Simulation summary

When ZnAsP (space group Cm) (using the HgAsP cell parameters) is calculated with HISS, the calculated direct band gap is 0.649 eV.
We ran DFT-PBEsol on CuAu2PS4 (space group I-4) and found that its calculated direct band gap is 0.351 eV.
When ScPbSnI7 (space group Cm) is calculated with HSEsol, the calculated direct band gap is 2.543 eV.
When B4P3Sb (space group Amm2) is calculated with TASK, the calculated direct band gap is 0.772 eV.